Calculated properties

Crystal; Symmetry; Method; Calculated E_g^dir [eV]
PtIBr; Cm; HSE06; 2.06
ThSiO₄; I4₁/a; HSE06; 6.88